Q: What does rev-vdW-DF2 give for NbPt2S4Te2 [C2/m]?
A: The V/N is 22.2 Å3/atom.